TiCr2AlC2 (chromium titanium aluminium carbide) (space group P63/mmc, No. 194), at 10 GPa | PBEsol | volumetric change: -4.861 %
Ti8Co7Ir (space group I4/mmm, No. 139), at 8 GPa | r2SCAN | volumetric change: -4.186 %
KScIn2Br6 (space group R3, No. 146), at 1.5 GPa | PBEsol | volumetric change: -12.11 %
AgAlTe2 (space group I-42d), at 1.5 GPa | HSE06 | volumetric change: -3.017 %
Y5LiIn4 (space group P4/mmm, No. 123), at 3 GPa | r2SCAN | volumetric change: -4.901 %
GeSn8C (space group R3m, No. 160), at 1.5 GPa | r2SCAN | volumetric change: -2.863 %
Na3VTe4 (space group R3m, No. 160), at 4.5 GPa | PBEsol | volumetric change: -14.04 %
Ti2Co3Ni2Al3 (space group P4mm, No. 99), at 2 GPa | PBEsol | volumetric change: -0.993 %
GeS2 (germanium(IV) sulfide) (space group P42/nmc, No. 137), at 3 GPa | HSE06+D3 | volumetric change: -10.36 %
Rh8Co (space group I4/mmm, No. 139), at 2 GPa | PBEsol (remark: doubtful: the cells may be in different spin or electronic states, so their differences needn't come from the stated change) | volumetric change: -0.245 %
FeCoPt (space group P63/mmc, No. 194), at 3 GPa | PBEsol | volumetric change: -1.206 %
Ta2Sn3S6Se4 (space group P3m1, No. 156), at 1.5 GPa | r²SCAN+rVV10 | volumetric change: -3.973 %
Sn3SeTe2 (space group I4/mmm), at 3 GPa | r2SCAN | volumetric change: -5.516 %
Zr5Ru4Co (space group P4/mmm, No. 123), at 3 GPa | r2SCAN | volumetric change: -1.559 %
Ru6PtNi2 (space group P-3m1, No. 164), at 1.5 GPa | r2SCAN | volumetric change: -0.516 %
ordered Ba0.5Sr0.5HgSb (space group P-3m1, No. 164), at 6 GPa | r2SCAN | volumetric change: -12.67 %
corundum-type Mg4Ta2O9 (space group P-3c1, No. 165), at 3 GPa | HSE06 | volumetric change: -1.742 %
C6H4ClNO (space group P21, No. 4), at 0.5 GPa | r²SCAN+D3(BJ) (remark: doubtful) | volumetric change: -7.010 %
Y7LuC3N (space group R3m, No. 160), at 4.5 GPa | r2SCAN | volumetric change: -5.449 %
BaYPdNiO5 (space group P4mm, No. 99), at 7.5 GPa | r2SCAN | volumetric change: -5.079 %
ordered Sn0.6Si0.4 (space group R-3m, No. 166), at 2 GPa | r2SCAN | volumetric change: -3.189 %
CaCoGe (space group P4/nmm, No. 129), at 9 GPa | r2SCAN | volumetric change: -9.820 %
C8H9NSe (space group P-1), at 1.5 GPa | r²SCAN+D3(BJ) | volumetric change: -10.71 %
CS2 (space group P42/mnm), at 2 GPa | r²SCAN+rVV10 | volumetric change: -16.39 %